First-principles data

formula; symmetry; case; theory; remark; formation energy [eV]
Hf2Ta5MoC6; #1; neutral hafnium monovacancy (V_Hf) (site 1 of 2), 28-atom cell, chemical potentials of the pure elements; MACE-MPA-0 (machine-learned potential); -; 4.28
Ir5Ge7; #107; neutral germanium monovacancy (V_Ge) (site 1 of 3), supercell size: 36 atoms, chemical potential limit: Ge-rich; PBEsol; -; 2.72
Ni6AgS8; #148; neutral interstitial sulfur (S_i), 30-atom cell, chemical potentials of the pure elements; MACE-MPA-0 (machine-learned potential); -; 1.30
Mo3VS4Te4; Imm2; neutral Te-on-Mo antisite (3-fold site), 24-atom cell, from the pure elements; r2SCAN+rVV10; doubtful: it includes the strain energy of another functional's geometry; 4.72
WCr4; #87; neutral hydrogen interstitial (H_i), supercell size: 25 atoms, chemical potential limit: W-rich; SCAN; doubtful: it includes the strain energy of another functional's geometry; 0.34
Ca2Ir3PdGe4; #115; neutral iridium monovacancy (V_Ir) (4-fold site), 30-atom cell, chemical potentials of the pure elements; HSE06; doubtful: it includes the strain energy of another functional's geometry; 1.45
PtCuPS2; Cmc21; neutral Cu-on-Pt antisite, 30-atom cell, from the pure elements; HSE06; doubtful: it includes the strain energy of another functional's geometry; 3.22
Zn7Se6Te; #44; neutral zinc monovacancy (V_Zn) (site 3 of 4), 28-atom cell, chemical potentials of the pure elements; TM; doubtful: it includes the strain energy of another functional's geometry; 2.36
Au4In4Sn3Sb; P1; neutral Au vacancy (next to 5 In and 3 Sn), 36-atom cell, from the pure elements; r2SCAN; -; 0.96
CdHg2S3; #119; neutral cadmium monovacancy (V_Cd), 30-atom cell, chemical potentials of the pure elements; HSE06; doubtful: it includes the strain energy of another functional's geometry; 4.73
MgZnO2; #186; neutral oxygen monovacancy (V_O) (next to 1 Mg and 3 Zn), 32-atom cell, chemical potentials of the pure elements; PBEsol; -; 4.38
Co2PtNi2Al5; #99; neutral aluminum monovacancy (V_Al) (next to 4 Co and 4 Ni), 40-atom cell, chemical potentials of the pure elements; HSE06; doubtful: it includes the strain energy of another functional's geometry; 3.07
Ti5NbCN5; P3m1; neutral N vacancy (site 5 of 5), 48-atom cell, from the pure elements; revTPSS; doubtful: it includes the strain energy of another functional's geometry; 2.80
La2NiZnO6; C2/m; neutral H interstitial, 40-atom cell, from the pure elements; HSE06; doubtful: it includes the strain energy of another functional's geometry; -0.42
Mg2Au2Ag; #127; neutral magnesium-on-silver antisite defect (Mg_Ag), 30-atom cell, chemical potentials of the pure elements; r2SCAN; -; -0.68
HfGe4SiN8; R3m; neutral N vacancy (next to 1 Si), 28-atom cell, from the pure elements; optB88-vdW; doubtful: it includes the strain energy of another functional's geometry; 2.37
Cd3Zn2SeTe4; #160; neutral zinc monovacancy (V_Zn) (site 1 of 2), 40-atom cell, chemical potentials of the pure elements; LDA; doubtful: it includes the strain energy of another functional's geometry; 2.28
Sr3In8Sn3; #12; neutral tin monovacancy (V_Sn) (10-fold site), 28-atom cell, chemical potentials of the pure elements; r2SCAN; doubtful: it includes the strain energy of another functional's geometry; -0.22
TaRhCoZn; #216; neutral tantalum-on-cobalt antisite defect (Ta_Co), 32-atom cell, chemical potentials of the pure elements; PBEsol; -; 1.21
MgHf2C; P63/mmc; neutral Mg vacancy, 32-atom cell, from the pure elements; optB88-vdW; doubtful: it includes the strain energy of another functional's geometry; 1.86
TiVO3; #155; neutral oxygen monovacancy (v_O) (site 2 of 2), 40-atom cell, chemical potentials of the pure elements; HSE06; doubtful: it includes the strain energy of another functional's geometry; 5.60
In2Ga4N5As; #143; neutral gallium monovacancy (V_Ga) (4-fold site), 36-atom cell, chemical potentials of the pure elements; MACE-MPA-0 (machine-learned potential); -; 4.44
Zr4N; #221; neutral nitrogen monovacancy (V_N), supercell size: 40 atoms, chemical potential limit: N-rich; PET-MAD-S 1.6 (machine-learned potential); -; 4.53
Y3Al2; P4/mbm; neutral Y vacancy (4-fold site), 30-atom cell, Al-rich; PBEsol; -; 1.64